First-principles data

At the r2SCAN level, FePtV (space group Cmcm) shows a number of 3d electrons per vanadium atom in filled states of 3.9, a vanadium 3d band centre (filled states only, Fermi level at zero) of -1.84 eV, a number of 3d electrons per iron atom in filled states of 6.6, an iron 3d band centre (filled states only, Fermi level at zero) of -3.13 eV, a number of 5d electrons per platinum atom in filled states of 9.0 and a platinum 5d band centre (filled states only, Fermi level at zero) of -3.93 eV.